Computed values

With PBEsol, we obtain for Co diffusion along the (10-11)[1-210] symmetric tilt grain boundary in hcp Ru (remark: the same calculation in r2SCAN missed its lab check) an energy difference between substitutional Co and the most stable state of Co there of 0.00 eV, a ΔE(Co_Ru–V_Ru) vs. the lowest-energy Co configuration there of 2.18 eV and a ΔE of the Co interstitial or interstitialcy vs. the most stable Co configuration there of 4.35 eV.